Calculated properties

Q: What does MACE-MPA-0 (machine-learned potential) give for monoclinic AlGaV2O8 (No. 8)?
A: The shear modulus (Hill average) is 57.12 GPa, the Young's modulus (Hill average) is 150.0 GPa, the Poisson's ratio (Hill average) is 0.313, the longitudinal speed of sound in a polycrystal is 7.315 km/s, the transverse speed of sound in a polycrystal is 3.817 km/s and the elastic Debye temperature is 562.8 K.

Q: What does PET-OMat-S (machine-learned potential) give for cubic Zr6CuZn (No. 200)?
A: The shear modulus (Hill average) is 42.81 GPa, the Young's modulus (Hill average) is 111.5 GPa, the elastic constant C11 is 192.0 GPa, the elastic constant C12 is 44.53 GPa, the elastic constant C44 is 29.26 GPa and the Poisson's ratio (Hill average) is 0.302.

Q: What does SevenNet-0 (machine-learned potential) give for tetragonal Ta2Ti2WRu3 (No. 99)?
A: The shear modulus (Hill average) is 36.80 GPa, the Young's modulus (Hill average) is 103.9 GPa, the elastic constant C11 is 252.4 GPa, the elastic constant C12 is 176.9 GPa, the elastic constant C13 is 173.8 GPa and the elastic constant C33 is 214.2 GPa.

Q: What does PET-OMat-S (machine-learned potential) give for cubic Cu3Sb (No. 221)?
A: The shear modulus (Hill average) is 16.26 GPa, the Young's modulus (Hill average) is 46.61 GPa, the elastic constant C11 is 151.9 GPa, the elastic constant C12 is 97.78 GPa, the elastic constant C44 is 11.42 GPa and the Poisson's ratio (Hill average) is 0.433.

Q: What does PET-OMAD-S+D3(BJ) (machine-learned potential) give for Ga5P2AsSb2 (I-4m2) (on the lattice of In5P2AsSb2)?
A: The shear modulus (Hill average) is 27.12 GPa, the Young's modulus (Hill average) is 57.34 GPa, the elastic constant C11 is 58.51 GPa, the elastic constant C12 is -2.66 GPa, the elastic constant C13 is 8.07 GPa and the elastic constant C33 is 50.33 GPa.

Q: What does MACE-MPA-0 (machine-learned potential) give for orthorhombic SrPbO3 (No. 74)?
A: The shear modulus (Hill average) is 43.93 GPa, the Young's modulus (Hill average) is 116.0 GPa, the Poisson's ratio (Hill average) is 0.320, the longitudinal speed of sound in a polycrystal is 4.731 km/s, the transverse speed of sound in a polycrystal is 2.434 km/s and the elastic Debye temperature is 326.5 K.

Q: What does PET-OMat-S (machine-learned potential) give for tetragonal CuAlS2 (No. 84) (in the CuAlSe2 lattice)?
A: The shear modulus (Hill average) is 6.72 GPa, the Young's modulus (Hill average) is 13.93 GPa, the elastic constant C11 is 10.95 GPa, the elastic constant C12 is -3.03 GPa, the elastic constant C13 is -2.46 GPa and the elastic constant C33 is 54.48 GPa.

Task: estimate the PET-OMat-S (machine-learned potential) result for orthorhombic Cs2CdSi (No. 63).
Answer: shear modulus (Hill average) 6.25 GPa, Young's modulus (Hill average) 15.82 GPa, Poisson's ratio (Hill average) 0.265, longitudinal speed of sound in a polycrystal 2.216 km/s, transverse speed of sound in a polycrystal 1.252 km/s and elastic Debye temperature 119.0 K